[PET-OMAD-S (machine-learned potential)] Hf2 N4 Nb1 Zr1 [Pmm2, no. 25], neutral Hf vacancy (V_Hf) (site 1 of 2), 32-atom simulation cell, with respect to the elemental phases: formation energy = 2.4 eV
[SevenNet-l3i5 (machine-learned potential)] Ca1 O2 Zn1 [Pnma, no. 62], neutral O vacancy (V_O) (5-fold site), 32-atom simulation cell, with respect to the elemental phases: formation energy = 4.2 eV
[r2SCAN+D3(BJ)] ordered PtSe1.5Te0.5 [P3m1, no. 156], neutral Pt-on-Te antisite (Pt_Te) (site 2 of 2), 36-atom simulation cell, with respect to the elemental phases: formation energy = 0.9 eV
[AM05] ordered W0.5Mo4.5Ge2Si [P1, no. 1], neutral Mo vacancy (V_Mo) (site 5 of 8), 32-atom simulation cell, with respect to the elemental phases (remark: doubtful: it includes the strain energy of another functional's geometry): formation energy = 1.9 eV